Mg3CdSSeTe2 (Cm, no. 8), at 4 GPa by r2SCAN+D3(BJ) → mean electronic relative permittivity 5.079, long-wavelength refractive index (mean over directions) 2.254
Mg4Pt2SnGe (magnesium platinum tin germanide) (P-6m2, no. 187) by DFT-PBEsol (remark: without LO-TO splitting) → highest zone-center phonon frequency 318 cm⁻¹
Ni2AlGa intermetallic (P4/mmm, no. 123) by DFT (LDA) → density of states within about 0.2 eV of the Fermi level 0.406 states/eV per atom, mean Fermi velocity 6.934 10⁵ m/s
Li2ZnGeTe4 (I-42m, no. 121) by PET-MAD-S 1.6 (machine-learned potential) (remark: without LO-TO splitting) → highest zone-center phonon frequency 376 cm⁻¹